According to HSE06 on r²SCAN geometries, an O atom (bonded to 3 In and 1 Zn; 3.32 Å from the defect) at an O vacancy (charge 0; the missing O was bonded to 2 In and 1 Zn; nearest metals In at 1.8 Å, In at 1.9 Å, Zn at 2.0 Å, Ga at 3.0 Å and Zn at 3.4 Å) in a-InGaZnO4 obtained at a quenching rate of 3 K ps⁻¹ (remark: such values missed their lab check; a learned potential made the glass) has an electric quadrupole coupling constant C_Q of the O-17 nucleus of -2.68 MHz.